formula  system  functional  remark  result
TiN (100), bare  reaction C2H5S* → C2H5* + S* at a full inhibitor layer of diethyl sulfide (bound by Et2S → C2H5S* + C2H5*; 2.2 per nm²), slab cell with a surface area of 1.78 nm²  r2SCAN+rVV10  the reference surface relaxed to a lower form  S–C separation at the saddle point for the bond that breaks 2.71 Å; lower bound on the saddle-point imaginary frequency 282 cm-1; zero-point energy correction to the activation energy -0.09 eV
model native oxide of Mo: a-MoO3, 4.1 OH nm⁻²  H2 adsorbed on a full inhibitor layer of aniline (bound by aniline + OH* → C6H6N* + H2O; 2.7 per nm²), slab cell with a surface area of 1.46 nm²  transition-state theory on optB88-vdW//r2SCAN+rVV10  r2SCAN+rVV10 missed its lab check on layers' densities and losses; one patch of a glass that a learned potential made  activation energy for molecular desorption from the Arrhenius equation at 250 °C 0.00 eV; log10 k_des (k_des in s⁻¹) for desorption of the intact molecule at 150 °C 12.1; log10 k_des (k_des in s⁻¹) for desorption of the intact molecule at 250 °C 12.1; log10 k_des (k_des in s⁻¹) for desorption of the intact molecule at 350 °C 12.1; log10 k_des (k_des in s⁻¹) for desorption of the intact molecule at 450 °C 12.0
clean ruthenium (0001) surface  bis(cyclopentadienyl)ruthenium adsorbed on a full inhibitor layer of ethanol (bound by EtOH → C2H5O* + ½ H2; 5.7 per nm²), slab cell with a surface area of 1.57 nm²  rev-vdW-DF2//r2SCAN+rVV10  not checked against measurements  molecular ΔE_ads (negative for binding) -0.46 eV
native-oxide model for ruthenium consisting of a disordered RuO2 layer on Ru(0001) with 3.8 OH per square nanometre  reaction Ti(NMe2)4 → Ti(NMe2)3* + NMe2* (Ti(NMe2)4 = tetrakis(dimethylamido)titanium), slab cell with a surface area of 1.57 nm²  RPBE//r2SCAN+rVV10  r2SCAN+rVV10 missed its lab check on barriers; includes a change of the surface's moments; includes a rearrangement of the surface; its electronic state is in doubt; one patch of a glass that a learned potential made; other bonds change too  activation barrier relative to the adsorbed state 2.18 eV
β-Si3N4(0001) functionalized with Si-H (6.0 nm⁻²) and NH (6.0 nm⁻²)  tricarbonyl(trimethylenemethane)ruthenium adsorbed, slab cell with a surface area of 1.50 nm²  transition-state theory on r2SCAN+rVV10  not checked against measurements  activation energy for molecular desorption from the Arrhenius equation at 250 °C 0.42 eV; log10(ν_des / s⁻¹) for desorption of the intact molecule at 250 °C 16.9; log10 k_des (k_des in s⁻¹) for desorption of the intact molecule at 150 °C 11.9; log10 k_des (k_des in s⁻¹) for desorption of the intact molecule at 250 °C 12.9
m-HfO2(-111) with surface hydroxyls present as bridging OH (2.3 nm⁻²) and terminal OH (2.3 nm⁻²)  MoF6 adsorbed, at a gas pressure of 10 Pa, in a 1.31 nm² simulation cell  transition-state theory on optB88-vdW//r2SCAN+rVV10  not checked against measurements; includes a rearrangement of the surface; the adsorbed molecule has a nearly broken bond; the reference surface relaxed to a lower form  log10 of the equilibrium fractional coverage by the intact molecule at 250 °C, ignoring reactions 0.0
methylated a-SiO2 (SiOCH model) with 2.8 Si-CH3 and 1.4 OH per nm²  reaction CCTBA → Co2(CO)5(C6H10)* + CO (CCTBA = dicobalt hexacarbonyl tert-butylacetylene), slab cell with a surface area of 1.45 nm²  optB88-vdW//r2SCAN+rVV10  r2SCAN+rVV10 missed its lab check on barriers; from a constrained structure, not a true saddle; one patch of a glass that a learned potential made; the slab may have a lower form  activation barrier relative to the adsorbed state 1.44 eV; TS energy relative to separated reactants 0.47 eV
clean tungsten (110) surface  reaction C4H11Si* → C4H9* + H2Si* at a full inhibitor layer of butylsilane (bound by SiH3(nBu) → SiC4H11* + ½ H2; 4.7 per nm²), slab cell with a surface area of 1.48 nm²  transition-state theory on optB88-vdW//r2SCAN+rVV10  r2SCAN+rVV10 missed its lab check on layers' densities and losses; a higher saddle may lie on the way; the product can fall back, so it assumes a further step that takes 1 s; the products may lie far above their lowest places; with estimated vibrations  log10(net TOF / s⁻¹) at 150 °C, without competing reactions -18.8; log10(net TOF / s⁻¹) at 250 °C, without competing reactions -15.2; log10(net TOF / s⁻¹) at 350 °C, without competing reactions -12.8; log10(net TOF / s⁻¹) at 450 °C, without competing reactions -11.1